DFT results

Calculations on an N atom (in C2H8NSi; bonded to H, C and Si; accepting an H bond from O, donating an H bond to O) of the adsorbed product of the step O-SiH2(NEt2)* → O-SiH2(NHEt)* + CH2=CH2 (earlier: SiH2(NEt2)2 binds at O-H and loses NEt2 as HNEt2) on α-cristobalite SiO2(101) with 4.9 single silanols per nm² (coverage 0.61 per nm²) with HSE06 ΔSCF on r2SCAN+rVV10 geometries (remark: not checked against measurements; the product may have lower forms) yield a core-level N 1s binding-energy shift (relative to N bonded to 2 C and Si in gaseous SiH2(NEt2)2) of 0.84 eV.